{"formula": "gas-phase dissociative electron attachment e⁻ + Mo(NtBu)F → MoF⁻ + NtBu", "xc": "CCSD(T)//ωB97X-D3(BJ)", "remark": "not checked against measurements; some of this molecule's thresholds have a large triples correction; a ground state's spin is unsure", "thermodynamic energy threshold E_thr at 0 K [eV]": 4.21}
{"formula": "In-Ga-Zn oxide (amorphous, 3:2:1 metal atomic ratio)", "case": "In atom (with a share of the trapped electrons; neighbours O at 2.08, 2.13, 2.16 and 2.19 Å; nearest metal In at 2.90 Å; 4.51 Å from the defect) at interstitial H (charge -1; as a hydroxyl; nearest metals Ga at 2.4 Å, In at 2.5 Å, In at 2.8 Å, In at 3.0 Å and In at 3.6 Å)", "xc": "LAK ΔSCF on r2SCAN geometries", "remark": "not checked against measurements; a learned potential made the glass; it may ionize in a larger cell; metals trap two of the electrons, and in HSE06 such forms are almost never as stable as charge +1; without the cell's charged background, about 0.2 eV higher per unit of positive charge", "In 3d core-level binding energy shift relative to the In average in the defect-free film [eV]": -0.31}